DFT results

r²SCAN-L predicts that the point defect Cu_Cr× in CuCrO2 (C2/m, #12) (32-atom supercell, elemental reference states) (remark: doubtful: it includes the strain energy of another functional's geometry) has a formation energy of 4.11 eV.

BLYP gives the point defect v_In× (site 3 of 5) in In5GaP5As (Pmm2, #25) (supercell of 24 atoms) (remark: doubtful: the moment doesn't fit the electron count, so bands are partly filled on this k-mesh) a cell spin magnetic moment of 0.700 μ_B and a largest local spin magnetic moment μ_spin of 0.151 μ_B.